First-principles data

Q: What does r²SCAN give for monoclinic EuB$_2$S$_4$ in P2$_1$/c, monoclinic?
A: The shear modulus is 29 GPa and the Young's modulus is 72 GPa.

Q: What does r²SCAN give for Y2IrO6 in P21/c?
A: The shear modulus is 40 GPa and the Young's modulus is 100 GPa.